- perovskite CrMn2SbO6, (001) surface, top layer 2 O, then CrSb, from the bulk band edges: DFT-HSE06 electron affinity (EA) 2.83 eV